Calculated properties

Task: estimate the PBE+U result for Ba3PdCrO6 [C2/c].
Answer: cell volume per atom 16.1 Å^3/atom

Q: What does PBEsol give for InGaPAs [P3m1] (remark: doubtful: the gap is so narrow that the bands may be crossed or inverted)?
A: The calculated E_g (direct) is 0.037 eV.

Task: estimate the PBE result for CaPbTe2 [P4/mmm] (+0.8% biaxial strain in the (001) plane).
Answer: calculated E_g (direct) 1.094 eV

Task: estimate the PBE+D3(BJ) result for AuO2 [Cmcm].
Answer: softest optical mode frequency at q = 0 (negative if unstable) 45.55 1/cm